First-principles data

Crystal	Space group	Case	Functional	Remark	Result
LiHgBr$_{3}$	C2/m	-	CHGNet 0.3.0+D3(BJ) (machine-learned potential)	without LO-TO splitting	highest zone-center phonon 235 cm⁻¹
Pt7Ni2	P-31m	at 7.5 GPa	r²SCAN	without LO-TO splitting	highest zone-center phonon 217 cm⁻¹
In$_{5}$NAs$_{3}$Sb	R3m	at 2 GPa	optB88-vdW	-	density of states within about 0.2 eV of the Fermi level 0.098 states/eV per atom
Cu2ZnSnS4	I-4	+2.4% biaxial strain in the (001) plane	r²SCAN	-	lowest optical phonon at the zone centre (negative if imaginary) 75.33 cm⁻¹
Cu$_{2}$CdSnS$_{2}$Se$_{2}$	Fmm2	-	HISS+SOC	-	theoretical smallest direct gap 1.446 eV; hole mass (harmonic mean over directions) 0.354 m_e
MoW3S4Se4	P1	-	PET-MAD-S 1.6+D3(BJ) (machine-learned potential)	-	formation energy -0.85 eV per atom
Sc$_{6}$Ga$_{2}$N	Fm$\bar{3}$m	+0.5% biaxial strain in the (001) plane	r²SCAN	-	density 4.137 g/cm³; mean distance to the nearest neighbour 2.371 Å; shortest distance from Ga to its first shell of neighbours 3.104 Å; longest distance from Ga to its first shell of neighbours 3.118 Å; strain normal to the (001) plane -0.428 %
Y2IrSi	Amm2	+1% uniaxial strain along [001]	HSE06	without LO-TO splitting	highest zone-center phonon 335 cm⁻¹
KAgCaSeS	P$\bar{1}$	-	PET-MAD-S 1.6 (machine-learned potential)	-	formation energy -1.32 eV per atom
tolovkite (IrSbS)	-	-	LDA	-	theoretical smallest direct gap 1.556 eV
Sr2Ir	Fm-3m	-	PBEsol	without LO-TO splitting	highest zone-center phonon 135 cm⁻¹
Ru$_{4}$NiPt$_{3}$P$_{4}$	P$\bar{4}$3m	-	HSE06	-	formation energy -0.63 eV per atom
NbW$_{3}$	P4/mmm	-	HSE06	-	density of states within about 0.2 eV of the Fermi level 0.282 states/eV per atom; mean Fermi velocity 9.398 10⁵ m/s
TiBaN2	P4/nmm, no. 129	-	PBEsol on HSE06 bands + SOC	-	electron mobility at 300 K (mean over directions) 112.9 cm²/(V s); electron mobility at 300 K (in the basal plane) 169.4 cm²/(V s); electron mobility at 300 K (along c) 0.033 cm²/(V s); hole mobility at 300 K (mean over directions) 20.89 cm²/(V s); hole mobility at 300 K (in the basal plane) 31.28 cm²/(V s); hole mobility at 300 K (along c) 0.116 cm²/(V s)
Mg$_{5}$Ni	P4/mmm	-	HSE06	-	lowest optical phonon at the zone centre (negative if imaginary) 90.95 cm⁻¹
ZnCu$_{5}$	P4/mmm	-	PBEsol	-	resistivity from phonons at 300 K (in the basal plane) 2.619 μΩ cm; resistivity from phonons at 300 K (along c) 2.639 μΩ cm; electron-phonon coupling constant λ 0.158; electrons' mean free path at 300 K 30.09 nm